First-principles data

crystal; space group; system; theory; remark; result
V2Ti3Hf2N7; R3m; -; DFT-r2SCAN; -; N(E) within ~0.4 eV of E_F 0.498 states/eV per atom
ordered Hf₀.₆₂₅Zr₀.₃₇₅N; P2/m, #10; (001) biaxial strain, ε = -0.75%; DFT-r2SCAN; -; "N(E) within ~0.4 eV of E_F 0.278 states/eV per atom; E(ε) − E(0) 2.148 meV/atom; direction-averaged in-plane stress σ_ip (positive for tension) -3.727 GPa"
MnCr₆Al₆; Immm, #71; cell parameters taken from MnCr₆Ga₆; WC; -; "N(E) within ~0.4 eV of E_F 0.812 states/eV per atom; largest atomic spin magnetic moment 3.415 μB"
Ir5NiSe8; F-43m; on the lattice of Co5NiSe8; DFT-PBEsol; -; N(E) within ~0.4 eV of E_F 0.363 states/eV per atom
TaNb2MoS8; Pmm2; +1% uniaxial strain along [100]; GFN1-xTB (tight binding); doubtful: this method may have relaxed the cell to another structure than the given one; "N(E) within ~0.4 eV of E_F 0.717 states/eV per atom; uniaxial normal stress (compression negative) 1.112 GPa"
Ir₂RhTe₈; P1̄, #2; -; DFT-PBEsol; -; N(E) within ~0.4 eV of E_F 0.338 states/eV per atom
Ta₄Nb₇; P1̄, #2; (001) biaxial strain, ε = -0.5%; DFT-PBEsol; -; "N(E) within ~0.4 eV of E_F 1.390 states/eV per atom; E(ε) − E(0) 0.531 meV/atom; direction-averaged in-plane stress σ_ip (positive for tension) -0.891 GPa"
InSb; Cmcm, #63; shear strain of +4.5% between the [010] and [100] directions; DFT-HSE06; -; N(E) within ~0.4 eV of E_F 0.336 states/eV per atom